Computed values

Within r2SCAN on HSE06 geometries, a Mn_Zn center in B4 zinc oxide (charge 0, spin 5/2, about C3v symmetry, nucleus: Zn with 4 O at 1.97 to 1.98 Å, 3.23 Å from the atom with the most spin, mean of 9 alike) is found to have a ⁶⁷Zn quadrupolar coupling constant C_Q of 1.97 MHz and a N↑ − N↓ in the atom's Voronoi cell of 0.005 electrons.